DFT results

Fe-Ta-Ga compound FeTa2Ga2 [P4/mbm] / DFT-PBEsol / theoretical bandgap 0.00 eV
PbCdSe2 [P3m1] / DFT-r2SCAN / V/N 33.7 Å^3/atom
InScGe2O7 [C2] / DFT-PBEsol / polycrystalline shear wave velocity 3.143 km s⁻¹ / Debye temperature (elastic) 450.4 K
Sc-Fe-Ga compound Sc5Fe4Ga [P4/mmm] / PET-OMat-S (machine-learned potential) / C44 37.29 GPa / VRH Poisson's ratio 0.275 / speed of sound (longitudinal, polycrystalline) 5.046 km s⁻¹ / polycrystalline shear wave velocity 2.813 km s⁻¹ / Debye temperature (elastic) 366.7 K
R-13 [Cmc21], under 3 GPa / rVV10 (remark: doubtful) / directional harmonic mean hole mass ⟨1/m_h*⟩⁻¹ 2.761 m_0
NbMnPt4Al2 [P4/mmm], on the lattice of CrMnPt4Al2 / DFT-r2SCAN / density of states within about 0.4 eV of the Fermi energy 0.685 states/eV per atom / largest single-site spin moment (m_max) 3.860 Bohr magnetons
zirconium indium nitride Zr2InN [R3m] / PET-OMAD-S (machine-learned potential) / bulk modulus K 128 GPa
lithium iridium tin oxide LiIrSn2O6 [R3], lattice fixed to that of LiIrPb2O6 / DFT-r2SCAN / bulk modulus K 81 GPa